Computed values

CdGa₄Sb₄Se(101̄1) slab (R3m) by r2SCAN+rVV10 => specific surface energy 0.76 J/m2
AgMg2InSe4 (Pmn21), (120) surface by r2SCAN => specific surface energy 0.41 J/m2
hexagonal Fe₃Ge by PBEsol => average phonon-limited current spin polarization 55 %, maximum spin polarization of the phonon-limited current over all directions 65 %, abs(mean current spin polarization), e–ph scattering only 55 %, ρel-ph (T = 300 K, lowest-resistivity direction) 10.98 μΩ-cm
AgLuMg(213̄0) slab (P6̄2m) by r2SCAN => specific surface energy 1.15 J/m2
Cu2ZnSiTe4 (I-4) by r2SCAN+rVV10 => atomic volume 26.2 Å³/atom
As₃RbSn₃ (Pnma), temperature: 900, bands: hse06, carriers: holes, doping: 19 by r2SCAN's bands fitted to HSE06's (with spin-orbit coupling) => Eg used (HSE06+SOC) 0.97 eV
Au₂CaIn (P6₃/mmc) by r2SCAN => density ρ 10.26 g/cm3, decomposition energy (negative if stable) 1 meV atom⁻¹, crystal binding energy relative to isolated atoms 3.51 eV atom⁻¹, Fermi-level density of states 0.37 per eV per atom
NiRh₂(110) slab (Immm) by r2SCAN => work function 5.02 eV